Simulation summary

Q: What does r2SCAN give for Al$_2$InN$_3$ (Cmc2$_1$)?
A: The computed Kane energy E$_P$ of the lowest direct interband transition is 3.06 eV.

Task: estimate the r2SCAN result for BiOF (Pbcm).
Answer: computed Kane energy E$_P$ of the lowest direct interband transition 0.00 eV

Q: What does r2SCAN+U give for Mg$_8$O$_{16}$V$_5$ (P1)?
A: The computed Kane energy E$_P$ of the lowest direct interband transition is 0.01 eV, the computed absorption onset relative to the band gap is 0.00 eV, the 589 nm birefringence is 0.122 and the index of refraction n for 589 nm light is 1.99.

Q: What does r2SCAN+U give for crednerite (CuMnO$_2$) (gap: HSE06, wavelength: 589, thickness: 100)?
A: The computed Kane energy E$_P$ of the lowest direct interband transition is 0.25 eV.